r²SCAN predicts that a neutral Sr vacancy (20-fold site) in SrPd2Zn (C2/m) (36-atom cell, from the pure elements) has a formation energy of 1.7 eV.